Computed values

When a loss peak (mostly the O-H stretch of weakly hydrogen-bonded OH bonded to Si; the higher in wavenumber of 2 such) in the infrared difference spectrum (after less before, reacting groups only, field normal to the surface, 20 cm-1 line width) of the step O-HfI3* + H → O-HfI2* + HI (earlier: HfI4 binds at O-H and loses I as HI) on SiO2(101) (α-cristobalite, 4.9 single silanols/nm²) (simulation cell of 1.6 nm²) is calculated with r2SCAN+rVV10 (remark: such values missed their lab check in r2SCAN+rVV10; the product may have lower forms), the harmonic wavenumber is 3713 cm-1.

When the band of the symmetric Ru-C stretch of CH bonded to two C and Ru (one mode per cell) at the reacting site after the step Ru(EtCp)2 → C14H17Ru* + H* (Ru(EtCp)2 dissociates at a C-H bond of an ethyl's CH3) on bare iridium (111) substrate (simulation cell of 1.0 nm²) is calculated with r2SCAN+rVV10 (remark: such values missed their lab check in r2SCAN+rVV10; the product may have lower forms), the harmonic wavenumber is 357 cm-1 and the harmonic wavenumber with D in place of H is 334 cm-1.

We ran DFT-r2SCAN on a F interstitial defect paired with B on a lattice site in germanium (at the measured lattice, charge 0, Cs symmetry, local vibrational mode: the 3rd highest of 4) and found that its harmonic wavenumber is 573 cm-1, its harmonic wavenumber (64-site cell, one k-point) is 555 cm-1 and its harmonic wavenumber (¹⁰B in place of ¹¹B at the defect's B) is 598 cm-1.

We ran DFT-r2SCAN on a vacancy of Ge next to interstitial H in alpha-quartz GeO2 [P3121] (charge -3, C1 symmetry, local vibrational mode: the 2nd highest of 3, a bend or wag of H across its bond to O) and found that its harmonic wavenumber is 1298 cm-1, its harmonic wavenumber (72-site cell, one k-point) is 1292 cm-1 and its harmonic wavenumber (¹⁸O in place of ¹⁶O at an O 1.05 Å from the defect's H) is 1296 cm-1.

When the band of the symmetric Mo-N stretch of N bonded to two C and two Mo (mixed with the motion of the slab's own bonds; one mode per cell) at the reacting site before the step NMe2* + H* → HNMe2 (earlier: HNMe2 dissociates at a bond to H) on bare molybdenum (110) substrate (simulation cell of 1.1 nm²) is calculated with DFT-PBEsol (remark: such values missed their lab check in r2SCAN+rVV10), the harmonic wavenumber is 320 cm-1.

We ran RPBE at r2SCAN's lattice on Si replacing Al paired with Li replacing Al in aluminium nitride (charge -1, C1 symmetry, local vibrational mode: the only one, mainly a stretch of N-Si) (remark: may lie within the host's longitudinal optical band) and found that its harmonic wavenumber is 918 cm-1.

When the band of the bend of OH bonded to two Hf (the 4th highest in wavenumber of 5 such; one mode per cell) at the reacting site before the step O-H* + RuCp2 → O-Ru(C5H5)* + CpH on hydroxylated monoclinic HfO2(-111) slab carrying 2.3 bridging and 2.3 terminal OH groups per square nanometer (simulation cell of 1.3 nm²) is calculated with rev-vdW-DF2 (remark: such values missed their lab check in r2SCAN+rVV10), the harmonic wavenumber is 709 cm-1.

When Si on In's site next to a vacancy of In in bixbyite In2O3 [Ia-3] (charge -2, C1 symmetry, local vibrational mode: the 4th highest of 4) is calculated with DFT-r2SCAN (remark: its lab check passed, but had no case like this), the harmonic wavenumber is 745 cm-1 and the harmonic wavenumber (³⁰Si in place of ²⁸Si at the defect's Si) is 740 cm-1.